DFT results

Task: estimate the r2SCAN + harmonic transition-state theory result for N hopping between interstitial positions in CTa (Fm-3m) (remark: not checked against measurements; most of the impurity would be trapped at vacancies, so a measured diffusivity would be lower).
Answer: log10 diffusivity (m²/s, T = 100 °C) -21.1, log10 diffusivity (m²/s, T = 400 °C) -14.7, log10 diffusivity (m²/s, T = 800 °C) -11.6, apparent activation energy of the diffusion coefficient at 400 °C 1.08 eV and log10 D_0 (D_0 in m²/s, T = 400 °C) -6.6

Task: estimate the PBEsol result for polar o-HfO2 with 3.12% of the cations replaced by Ca and 1.56% of the O sites left vacant as compensation ((111) thin film, in-plane biaxial strain 0%, one Hf31CaO63 quasirandom supercell, homogeneous ferroelectric switching along the polar/spacer layer-exchange path) (remark: the same calculation in r2SCAN+rVV10 missed its lab check; another path to the same state is lower; real films switch at far lower fields).
Answer: ideal coercive field from the steepest point of the switching energy profile, forward 14.7 MV/cm and theoretical intrinsic coercivity from the steepest slope of the polarization-reversal path, backward 12.6 MV/cm

Q: What does r²SCAN give for Ag0.75Mg0.25 (fcc, random solid solution)?
A: The a-axis length is 4.130 angstrom, the average Ag-Ag nearest-neighbor distance is 2.926 angstrom, the ⟨r_Ag-Mg⟩, mean bond length is 2.894 angstrom and the average Mg-Mg nearest-neighbor distance is 3.056 angstrom.

Task: estimate the r²SCAN result for vacancy-mediated Cu diffusion in CHf (Fm-3m) (substitutional on the C site, paired with V_C) (remark: not checked against measurements).
Answer: solute–vacancy binding energy (positive = attractive) 0.14 eV

Q: What does r2SCAN on HSE06 geometries give for Mo on Hf's site in monoclinic HfO2 (P21/c) (charge -1, spin 3/2, about C1 symmetry, nucleus: O with 2 Hf at 2.02 to 2.10 Å and 1 Mo at 2.11 Å, 2.11 Å from the atom with the most spin) (remark: in a test radical the isotropic part was over 25% off the all-electron value)?
A: The ¹⁷O hyperfine coupling (A_xx + A_yy + A_zz)/3 is -0.65 MHz and the ¹⁷O dipolar hyperfine coupling T (A∥ = a_iso + 2T) is 1.18 MHz.

Task: estimate the harmonic transition-state theory on RPBE//rev-vdW-DF2 result for the reaction SiH3F* → SiH3* + F* on Co/Si-terminated CoSi(100) (remark: the saddle has no imaginary mode on a rigid slab; it probably has a faster way to split).
Answer: log10 k_fwd (s⁻¹) at 200 °C 7.2, log10 k_fwd (s⁻¹) at 300 °C 8.0, log10 k_fwd (s⁻¹) at 400 °C 8.6, lg(k_rev/s⁻¹) at 300 °C, site-normalised, unit coverages 8.7 and log10 of the reactive sticking probability at 300 °C -2.7

Task: estimate the LAK on r2SCAN geometries result for an O atom (bonded to 1 Ga and 2 Zn; to 1 Ga and 3 Zn without the defect; 3.70 Å from the defect) at an O vacancy holding two H (charge +2; as one H on metal and a hydroxyl; the missing O was bonded to 1 In, 1 Ga and 1 Zn; nearest metals Ga at 2.1 Å, Zn at 2.5 Å, In at 2.7 Å, Zn at 3.3 Å and Ga at 3.5 Å) in amorphous 1:3:6 indium-gallium-zinc oxide (remark: such values missed their lab check; a learned potential made the glass).
Answer: NQCC C_Q for ¹⁷O 3.99 MHz

Task: estimate the harmonic transition-state theory on optB88-vdW//rev-vdW-DF2 result for CH3NH* → CH3N* + H* on Ru(10-11) (remark: the same calculation in rev-vdW-DF2 missed its lab check on barriers).
Answer: log10 k_fwd (s⁻¹) at 200 °C 7.0, log10 k_fwd (s⁻¹) at 300 °C 8.1, log10 k_fwd (s⁻¹) at 400 °C 9.0 and lg(k_rev/s⁻¹) at 300 °C, site-normalised, unit coverages 0.7

Q: What does ωB97X-D3(BJ) give for an intermediate of the gas-phase ligand exchange IrCp(CO)2 + AlCl3 → IrCl(CO)2 + AlCpCl2 (singlet, both breaking and forming bonds present)?
A: The scissile Ir–C bond distance is 2.38 angstrom, the Mayer bond order of the Ir–C bond broken in the reaction is 0.72, the scissile Al–Cl bond distance is 2.23 angstrom, the Mayer bond order of the Al–Cl bond broken in the reaction is 0.77, the separation of the iridium and chlorine atoms between which the reaction forms a bond is 2.41 angstrom and the Mayer bond order (MBO) of the Ir–Cl bond created during the reaction is 0.43.

Task: estimate the r²SCAN result for adsorbed atomic Ca on the Al-terminated surface of (101)-oriented I4/mmm Al4Ca (most stable bulk-truncated termination) (remark: not checked against measurements; a lower path may exist; this ideal face wouldn't be stable in equilibrium).
Answer: hop-rate prefactor along [010] (Vineyard, harmonic approximation) 7.0 THz and magnitude of the imaginary phonon frequency at the diffusion saddle point, along [010] 2.2 THz

Task: estimate the ωB97M-V//ωB97X-D3(BJ) result for the reaction MoBr2(CO)4(g) + e⁻ → MoBr2(CO)3⁻(g) + CO⁺(g) + e⁻ (remark: not checked against measurements; far from the other functionals).
Answer: reaction threshold energy from thermochemistry at 0 K 12.17 eV

Task: estimate the transition-state theory on optB88-vdW//r2SCAN+rVV10 result for the reaction [C4H7O2]* + Ru(EtCp)2 → EtCp* + [C4H7O2]Ru(EtCp) (Ru(EtCp)2 = bis(ethylcyclopentadienyl)ruthenium) at a full inhibitor layer of butanoic acid (bound by nPrCOOH + NH2* → C4H7O2* + NH3; 4.3 per nm²), less one molecule per cell, on a-Si3N4 surface bearing 4.3 NH2 groups and 4.3 NH groups per nm² (10 Pa gas pressure, 1.16 nm² cell) (remark: not checked against measurements; from a constrained structure, not a true saddle; its edge-sharing tetrahedra may be unusually reactive; one patch of a glass that a learned potential made; the final products' energy is unknown; the slab has a lower form; with estimated vibrations).
Answer: log10(net TOF / s⁻¹) at 150 °C, without competing reactions -51.5, log10(net TOF / s⁻¹) at 250 °C, without competing reactions -41.9 and log10(net TOF / s⁻¹) at 350 °C, without competing reactions -35.4